Compound & Space group & Case & Theory & Result \\
\hline
Cu$_{2}$Se$_{3}$ & Immm & - & MACE-MPA-0 (machine-learned potential) & softest optical mode frequency at q = 0 (negative if unstable) 32.12 cm^-1 \\
YPt$_{5}$As & P4/mmm & - & r²SCAN & c$_{33}$ 284.9 GPa; c$_{44}$ 53.40 GPa; Hill-averaged Poisson ratio 0.357; v$_{L}$ (polycrystal) 4.143 km/s; v$_{t}$ (polycrystal) 1.953 km/s; Debye temperature derived from elastic moduli 254.2 K \\
V$_{2}$MoO$_{6}$ & P$\bar{3}$1m & +3.6% biaxial strain in the (0001) plane, other dimensions held & r²SCAN & ⟨d$_{NN}$⟩ 2.003 Å; minimum first-shell coordination distance d$_{min}$ of Mo 2.011 Å; longest center-to-vertex distance in the Mo coordination polyhedron 2.011 Å \\
dicobalt phosphide & I4/mmm & - & r²SCAN & K$_{0}$ 243 GPa \\
Nb3GeO6 & P6322 & +0.8% biaxial strain in the (0001) plane & GGA-PBEsol & atomic volume 13.2 Å³/atom \\
InGaSe2 & Imma & - & r²SCAN & enthalpy of formation -0.46 eV atom⁻¹ \\
VGaSe$_{2}$ & R$\bar{3}$m & - & GGA-PBEsol & computed bandgap energy 0.00 eV \\
Cd5MgS5Se & Cm & - & HSE06@PBE & computed minimum vertical band gap 2.126 eV \\